Formula & Symmetry & Method & Real part of the dielectric function at 633 nm & Imaginary dielectric function ε$_2$(633 nm) \\
\hline
Bi$_8$AuIr$_3$ & No. 148 & r2SCAN+rVV10 & 0.60 & 34 \\